orthorhombic ScSeS [Pnma, No. 62] by r2SCAN+rVV10 → ΔH_f -1.5 eV atom⁻¹
Sr3Sc4Zn10 [P-6m2] by r2SCAN+rVV10 → cell volume per atom 23 A^3/atom